DFT results

| formula | space group | case | method | remark | a_iso(¹¹⁹Sn) [MHz] | anisotropic part (A∥ − a)/2 of the ¹¹⁹Sn hyperfine interaction [MHz] |
|---|---|---|---|---|---|---|
| rutile SnO2 | P42/mnm | Zn on Sn's site next to Zn on Sn's site, charge -3, spin 1/2, about Cs symmetry, nucleus: Sn with 6 O at 2.05 to 2.07 Å, 4.81 Å from the atom with the most spin, mean of 2 alike | PBEsol on HSE06 geometries | a mean over unlike nuclei or directions; another electronic state than HSE06's; the isotropic part lacks core polarization | 19.8 | -0.38 |